Calculations on Cd$_2$Sn$_3$O$_8$ (space group #12) with r2SCAN yield a r2SCAN band gap without spin-orbit coupling of 1.88 eV.
Calculations on K2Li4BiSb (space group Pmm2) with r2SCAN yield a r2SCAN band gap without spin-orbit coupling of 1.09 eV.
With r2SCAN, we obtain for Li2ZnSnO4 (space group Pc) a r2SCAN band gap without spin-orbit coupling of 2.55 eV.
With r2SCAN, we obtain for C$_{16}$H$_{13}$NO$_4$ (space group #2) a r2SCAN band gap without spin-orbit coupling of 1.97 eV.